Calculated properties

With r²SCAN, we obtain for ZnTe:N (F-43m, N_N = 5.6×10²⁰ cm⁻³, 3.12% of Te sites) (periodic dopants (q = 0), undoped r2SCAN+rVV10 cell) (remark: not checked against measurements) a spin-orbit correction to the Fermi level's depth below the valence band maximum of the undoped host with rigid bands at the same hole density of 0.132 eV. Calculations on BP:Si (F-43m, N_Si = 6.7×10²⁰ cm⁻³, 1.56% of P sites) (periodic dopants in the neutral charge state, lattice vectors of the r2SCAN-relaxed undoped host) with r²SCAN (remark: not checked against measurements) yield a spin-orbit correction to the Fermi level's depth below the valence band maximum of the undoped host with rigid bands at the same hole density of 0.013 eV. With r²SCAN, we obtain for anatase TiO₂ (I41/amd) with a 6.25% Ta fraction on the Ti sublattice (1.8×10²¹ cm⁻³) (periodic dopants in the neutral charge state, lattice vectors of the r2SCAN-relaxed undoped host) (remark: not checked against measurements) a Δ(E_F − E_CBM) on switching on spin-orbit coupling for the pristine host in the rigid-band approximation (RBA) at the same n-type carrier density of 0.000 eV. Calculations on vanadium-doped 2H-MoTe₂ (P63/mmc) at a doping level of 4.1×10²⁰ atoms/cm³ (3.12% Mo-site substitution) (undoped r2SCAN+rVV10 cell shape and volume, layered bulk with periodically placed neutral dopants) with r2SCAN on r2SCAN+rVV10 geometries (remark: not checked against measurements) yield a spin-orbit correction to the Fermi level's depth below the valence band maximum of the undoped host with rigid bands at the same hole density of -0.017 eV.